Simulation summary

Cu3AgSi2S2Se4 (space group P1, #1)
functional: HSE06 hybrid DFT
crystal density: 4.902 g/cm^3
mean NN distance: 2.274 Å
lattice parameter along the a axis: 6.280 Å
lattice constant b: 6.765 Å
length of lattice vector c: 6.763 Å
mean interatomic distance between copper and its 4 nearest neighbouring atoms: 2.424 Å

CrMnRh4Al2 intermetallic (space group P4/mmm, #123), substitutional Ni on the Cr site, 1 out of 4
functional: DFT (PBEsol)
ΔE_sub: -0.02 eV

SrRh2SiAs (space group I4mm, #107), (100) facet, film 4.1 angstroms in thickness
functional: HSE06 hybrid DFT
theoretical band-gap energy: 0.00 eV

CuFeCoSnGe (space group Pmma, #51)
functional: r2SCAN meta-GGA
remark: doubtful
mean atomic volume: 14.3 Å3/atom

Sr2In3Bi2 intermetallic (space group C2/m, #12), (110) facet, film 4.7 angstroms in thickness
functional: optB88-vdW
work function: 2.87 eV

thallium palladium selenide Tl2Pd3Se4 (space group Fmmm, #69), (001) facet, film 12.0 angstroms in thickness
functional: DFT-LDA
remark: doubtful: it includes the strain energy of another functional's geometry
surface energy: 0.18 J m⁻²

Pt7Cu (space group Fm-3m), Co substituting for Cu, 1 in 4
functional: PBEsol+SOC
electronic density of states near the Fermi level (within about 0.4 eV): 1.164 states/eV per atom
total spin moment per cell: 4.294 μB
max. atomic spin moment m_s: 2.119 μB
largest single-atom μ_orb (magnitude): 0.066 μB

Nb5Cr4Al intermetallic (space group P4/mmm, #123)
functional: DFT (PBEsol)
mean atomic volume: 14.8 Å3/atom

aluminum boride AlB2 (space group P6/mmm, #191), substitutional Cr on the Al site, 12.5% Cr substitution
functional: HSE06 hybrid DFT
electronic density of states near the Fermi level (within about 0.4 eV): 0.126 states/eV per atom
spin polarisation of the electronic states near the Fermi level: -7.44 %

Li2MgTiO4 (space group I-4m2), (100) surface, 8.1 Å film
functional: HSEsol
theoretical minimum direct band gap: 4.893 eV

MnRh2In intermetallic (space group P4/mmm, #123), substitutional Pb on the In site, doped at 1 in 8, biaxially strained by -1% in the (001) plane
functional: DFT (PBEsol)
lattice parameter along the a axis: 3.059 Å
length of lattice vector c: 6.304 Å
average distance from the dopant site to its 14 nearest neighbors: 2.909 Å
ΔV/V (per-atom volumes): 0.532 %

thallium aluminum molybdenum oxide TlAlMo2O8 (space group P-3m1, #164)
functional: r2SCAN meta-GGA
lattice parameter along the a axis: 5.566 Å
length of lattice vector c: 7.362 Å
crystal density: 4.634 g/cm^3
mean NN distance: 1.869 Å
minimum atomic pair distance r_min: 1.724 Å

BaNi2Cu3 intermetallic (space group Cmcm, #63), neutral O interstitial, calculated in a cell of 24 atoms
functional: r2SCAN meta-GGA
electronic density of states near the Fermi level (within about 0.4 eV): 0.673 states/eV per atom

lanthanum chromium aluminum sulfide La3CrAlS7 (space group P6_3, #173), substitutional Se on the S site (site 1 of 3), 1 out of 14
functional: DFT-LDA
remark: doubtful: it includes the strain energy of another functional's geometry
ΔE_sub: 0.74 eV

La2Fe3 (space group P-3m1), (10-10) surface, 10.5 Å film
functional: MS-PBEl
remark: doubtful: it includes the strain energy of another functional's geometry
surface energy: 1.31 J m⁻²

CrRu3 intermetallic (space group P6_3/mmc, #194)
functional: SevenNet-l3i5 (machine-learned potential)
mean atomic volume: 13.5 Å3/atom